First-principles data

r2SCAN-D4/SMD//B3LYP-D4 gives the silicon nitride wet-etch step in which water, aided by H$_{3}$PO$_{4}$, cleaves the Si-N bond of the model cluster SiF$_{3}$-N(SiH$_{3}$)$_{2}$ in aqueous solution (3 extra explicit H2O, [etchant] = 1 M, associative pathway) (remark: this method missed its lab check; a lower path may exist; ωB97M-V's Si-N barriers are far below those from measured etch rates) a Δ‡G at 25 °C (greatest increase from the reactants or any preceding local minimum) of 36.5 kJ/mol and a decadic logarithm of the Eyring–Polanyi rate per bond in s⁻¹ at 25 °C with etchant at 1 mol dm⁻³ of 6.4.

LC-ωPBE-D3(BJ)/SMD//B3LYP-D4 predicts that the aqueous cleavage of the Si-Sn bond of SiF3-SnH3 (a cluster model of SiGeSn) by HF (3 further explicit waters, etchant at 1 mol/L, associative path) (remark: this method missed its lab check) has a Δ‡G at 25 °C (greatest increase from the reactants or any preceding local minimum) of 81.8 kJ/mol and a decadic logarithm of the Eyring–Polanyi rate per bond in s⁻¹ at 25 °C with etchant at 1 mol dm⁻³ of -1.5.

ωB97M-V/SMD//B3LYP-D4 gives the aqueous cleavage of the Si-O bond of Si(OH)F2-OH by HF with H3O⁺ (3 further explicit waters, etchant at 1 mol/L, its parts already together, an alternative to the lowest path found, associative path) (remark: this method missed its lab check) a Δ‡G at 25 °C (greatest increase from the reactants or any preceding local minimum) of 47.4 kJ/mol.

ωB97M-V/SMD//B3LYP-D4 predicts that the aqueous cleavage of the Si-O bond of Si(OH)3-OZr(OH)3 (a cluster model of a silicate of Zr) by OH⁻ (3 further explicit waters, etchant at 1 mol/L, associative path) (remark: this method missed its lab check; the metal has fewer neighbors than in many solids, so may react far more easily than its film; the metal may hold too few waters; forms with a further bridge, which can be much lower, were left out) has a Δ‡G at 25 °C (greatest increase from the reactants or any preceding local minimum) of 76.5 kJ/mol and a decadic logarithm of the Eyring–Polanyi rate per bond in s⁻¹ at 25 °C with etchant at 1 mol dm⁻³ of -0.6.

PBE0-D3(BJ)/SMD//B3LYP-D4 gives Al–O bond cleavage in the aluminum silicate cluster model [Al(OH)$_{3}$–OSi(OH)$_{3}$]⁻ by aqueous HF (3 additional explicit water molecules, 1 M etchant, pathway in which the metal first binds the incoming group) (remark: this method missed its lab check; the metal has fewer neighbors than in many solids, so may react far more easily than its film; the metal may hold too few waters; ωB97M-V's barriers on metals are below measured ones; forms with a further bridge, which can be much lower, were left out) a Δ‡G at 25 °C (greatest increase from the reactants or any preceding local minimum) of 64.8 kJ/mol and a decadic logarithm of the Eyring–Polanyi rate per bond in s⁻¹ at 25 °C with etchant at 1 mol dm⁻³ of 1.4.

PBE0-D3(BJ)/SMD//B3LYP-D4 gives the aqueous cleavage of the Ge-Cl bond of Ge(OH)3-Cl by F⁻ (3 further explicit waters, etchant at 1 mol/L, associative path) (remark: this method missed its lab check) a Δ‡G at 25 °C (greatest increase from the reactants or any preceding local minimum) of 23.9 kJ/mol and a decadic logarithm of the Eyring–Polanyi rate per bond in s⁻¹ at 25 °C with etchant at 1 mol dm⁻³ of 8.6.

LC-ωPBE-D3(BJ)/SMD//B3LYP-D4 gives Si-O bond breaking by aqueous HF/HCl etchant in the Si(CH$_{3}$)$_{3}$-OSiH$_{3}$ cluster model of low-k carbon-doped oxide (extra explicit H2O: 3, etchant: 1 mol/L, preassociated, pathway: direct, no adduct) (remark: this method missed its lab check) a Δ‡G at 25 °C (greatest increase from the reactants or any preceding local minimum) of 84.3 kJ/mol and a lg(k/s⁻¹) per bond from Eyring theory at 25 °C and c(preassociated etchant) = 1 mol/L of -2.0.

PBE0-D3(BJ)/SMD//B3LYP-D4 gives the aqueous oxidation of the Si-Si bond of SiH(GeH3)2-SiH3 (a cluster model of SiGe) by peracetic acid (oxidation by a one-step mechanism, 1 mol dm⁻³ etchant, 3 explicit water molecules added) (remark: this method missed its lab check) a Δ‡G at 25 °C (greatest increase from the reactants or any preceding local minimum) of 101.2 kJ/mol and a decadic logarithm of the Eyring–Polanyi rate per bond in s⁻¹ at 25 °C with etchant at 1 mol dm⁻³ of -4.9.